Calculated properties

full-Heusler TiRu2Ga / TM / density of states within about 0.2 eV of the Fermi energy: 0.871 states/eV per atom / Fermi-surface average of v_F: 3.302 10⁵ m/s
La4Ag3Zn (P4/mmm, tetragonal), at 8 GPa / WC / density of states within about 0.2 eV of the Fermi energy: 0.994 states/eV per atom
TaBS (R-3m, rhombohedral), on the lattice of TaBSe / rVV10 / density of states within about 0.2 eV of the Fermi energy: 0.164 states/eV per atom
Ta2Au (I4/mcm, tetragonal), on the lattice of Zr2Au / DFT-r2SCAN / density of states within about 0.2 eV of the Fermi energy: 0.986 states/eV per atom / Drude plasma energy ħω_p averaged over directions: 3.437 eV / ab-plane unscreened plasma frequency: 2.821 eV / c-axis Drude plasma frequency: 4.418 eV / ρ × λ (directional average): 14.99 10⁻¹⁶ Ω m² / ab-plane ρ × λ: 20.08 10⁻¹⁶ Ω m²
VNb2C2 (Immm, orthorhombic) / DFT-PBEsol / density of states within about 0.2 eV of the Fermi energy: 0.471 states/eV per atom / G_VRH: 134.4 GPa / Young's modulus (Voigt–Reuss–Hill average): 339.8 GPa / Poisson's ratio (Voigt–Reuss–Hill average): 0.264 / longitudinal sound velocity v_l (polycrystalline): 7.583 km s⁻¹ / shear sound speed (polycrystalline): 4.292 km s⁻¹
HfW2Si6 (C222, orthorhombic) / HSEsol (remark: doubtful: the average over energy may be far from the value at the Fermi level itself, and can even change the other way) / density of states within about 0.2 eV of the Fermi energy: 0.148 states/eV per atom
Ni3InSn2 (P6/mmm, hexagonal), +3% biaxial strain in the (0001) plane, other dimensions held / DFT-HSE06 / density of states within about 0.2 eV of the Fermi energy: 0.228 states/eV per atom / E(ε) − E(0): 24.68 meV/atom / mean in-plane stress σ_∥ (positive = tensile): 7.202 GPa
NbNi (P4/mmm, tetragonal) / DFT-PBEsol / density of states within about 0.2 eV of the Fermi energy: 0.920 states/eV per atom / Fermi-surface average of v_F: 4.369 10⁵ m/s / G_VRH: 55.75 GPa / Young's modulus (Voigt–Reuss–Hill average): 153.7 GPa / C11: 327.3 GPa / C12: 136.2 GPa [measured: NbNi (amorphous): Young's modulus 132 GPa (298 K)]
Pb3Ge5 (Amm2, orthorhombic), +2.25% biaxial strain in the (010) plane / DFT-PBEsol / density of states within about 0.2 eV of the Fermi energy: 0.264 states/eV per atom / E(ε) − E(0): 4.373 meV/atom / mean in-plane stress σ_∥ (positive = tensile): 0.932 GPa
Sc3AlSi2 (Immm, orthorhombic), +1.12% shear strain between [100] and [010] / DFT-HSE06 / density of states within about 0.2 eV of the Fermi energy: 0.447 states/eV per atom / E(ε) − E(0): 0.781 meV/atom / tangential stress: 1.194 GPa
TaNb3B4 (Cm) / DFT-PBEsol / density of states within about 0.2 eV of the Fermi energy: 0.248 states/eV per atom / G_VRH: 216.8 GPa / Young's modulus (Voigt–Reuss–Hill average): 518.5 GPa / Poisson's ratio (Voigt–Reuss–Hill average): 0.196 / longitudinal sound velocity v_l (polycrystalline): 7.839 km s⁻¹ / shear sound speed (polycrystalline): 4.820 km s⁻¹
CoGe2 (Fm-3m, cubic) / DFT-HSE06 / density of states within about 0.2 eV of the Fermi energy: 0.356 states/eV per atom / Fermi-surface average of v_F: 8.051 10⁵ m/s
TaSe2 (R-3m, rhombohedral) / rVV10 / density of states within about 0.2 eV of the Fermi energy: 0.584 states/eV per atom / Fermi-surface average of v_F: 4.622 10⁵ m/s
TiAg2In (Fm-3m) / r2SCAN-L / density of states within about 0.2 eV of the Fermi energy: 0.608 states/eV per atom / Fermi-surface average of v_F: 3.655 10⁵ m/s
Pt2AgGa (P4/mmm, tetragonal) / DFT-PBEsol / density of states within about 0.2 eV of the Fermi energy: 0.231 states/eV per atom / Fermi-surface average of v_F: 10.51 10⁵ m/s / G_VRH: 58.41 GPa / Young's modulus (Voigt–Reuss–Hill average): 159.1 GPa / C11: 291.3 GPa / C12: 121.2 GPa
Ag3IrAu2 (P4/mmm, tetragonal) / BEEF-vdW / density of states within about 0.2 eV of the Fermi energy: 0.708 states/eV per atom
1T-PtTe2, -0.5% uniaxial strain along [11-20] / HSE12+SOC / density of states within about 0.2 eV of the Fermi energy: 0.290 states/eV per atom / Fermi-surface average of v_F: 4.854 10⁵ m/s / E(ε) − E(0): 0.144 meV/atom / σ (uniaxial, tension positive): -0.516 GPa
HfZrN (Cmmm, orthorhombic) / HISS / density of states within about 0.2 eV of the Fermi energy: 0.331 states/eV per atom
NbSe2 (R-3m, rhombohedral) / DFT (LDA) / density of states within about 0.2 eV of the Fermi energy: 0.565 states/eV per atom / Fermi-surface average of v_F: 4.905 10⁵ m/s
Fe2Co (I4/mmm), at 8 GPa / DFT-PBEsol / density of states within about 0.2 eV of the Fermi energy: 0.606 states/eV per atom / Fermi-surface average of v_F: 4.210 10⁵ m/s / spin polarization ratio near the Fermi energy: -34.42 % / maximum spin magnetic moment on a single atom: 2.577 μB
HgCu4 (I4/m, tetragonal), -1% uniaxial strain along [110] / SG4 / density of states within about 0.2 eV of the Fermi energy: 0.286 states/eV per atom / E(ε) − E(0): 0.353 meV/atom / σ (uniaxial, tension positive): -0.574 GPa
Cu3Ni3Sn2 (Fmmm, orthorhombic), +3% biaxial strain in the (100) plane, other dimensions held / DFT-PBEsol / density of states within about 0.2 eV of the Fermi energy: 0.607 states/eV per atom / E(ε) − E(0): 23.06 meV/atom / mean in-plane stress σ_∥ (positive = tensile): 8.617 GPa
NbSnS2Se2 (P-6m2, hexagonal), at 2 GPa / rVV10 / density of states within about 0.2 eV of the Fermi energy: 0.601 states/eV per atom
CsCl-type LiPd, +1% biaxial strain in the (111) plane / DFT-r2SCAN / density of states within about 0.2 eV of the Fermi energy: 0.300 states/eV per atom / Fermi-surface average of v_F: 8.452 10⁵ m/s / E(ε) − E(0): 1.202 meV/atom / mean in-plane stress σ_∥ (positive = tensile): 1.516 GPa
ScCo3C (Pm-3m, cubic) / DFT-r2SCAN / density of states within about 0.2 eV of the Fermi energy: 0.445 states/eV per atom / G_VRH: 103.4 GPa / Young's modulus (Voigt–Reuss–Hill average): 269.9 GPa / C11: 412.3 GPa / C12: 139.9 GPa / C44: 85.93 GPa
NbCoRuSi2 (I-4m2, tetragonal), on the lattice of NbCoNiSi2 / r2SCAN+rVV10 / density of states within about 0.2 eV of the Fermi energy: 0.621 states/eV per atom
ZrPt2 (Immm) / TM / density of states within about 0.2 eV of the Fermi energy: 0.599 states/eV per atom / Fermi-surface average of v_F: 3.752 10⁵ m/s
YGa2Ge2 (I4/mmm, tetragonal) / r2SCAN+D3(BJ)-ATM / density of states within about 0.2 eV of the Fermi energy: 0.322 states/eV per atom
CaGaN (P4/nmm, tetragonal) / DFT-PBEsol / density of states within about 0.2 eV of the Fermi energy: 0.145 states/eV per atom / G_VRH: 53.65 GPa / Young's modulus (Voigt–Reuss–Hill average): 132.8 GPa / C11: 136.8 GPa / C12: 57.33 GPa / C13: 40.69 GPa
TaTiNbAu (P4mm) / AM05 / density of states within about 0.2 eV of the Fermi energy: 0.931 states/eV per atom / Fermi-surface average of v_F: 3.482 10⁵ m/s
Ru2CoAl4 (R-3m), -2% uniaxial strain along [11-20] / BLYP / density of states within about 0.2 eV of the Fermi energy: 0.503 states/eV per atom
Mo7Ir (I4/mmm, tetragonal) / DFT-HSE06 / density of states within about 0.2 eV of the Fermi energy: 0.808 states/eV per atom